DFT results

Within HSE06 hybrid DFT, the Hᵢ–Y_Hf complex in orthorhombic hafnia (Pca2₁, no. 29) (charge +1, spin 1/2, about C1 symmetry, nucleus: Hf with 7 O at 2.05 to 2.22 Å, 2.15 Å from the atom with the most spin) (remark: the electron may be partly the host's own; the isotropic part lacks core polarization) is found to have an isotropic ¹⁷⁷Hf hyperfine coupling a of -21.5 MHz and an axial ¹⁷⁷Hf hyperfine coupling b (A∥ = a + 2b) of 0.72 MHz.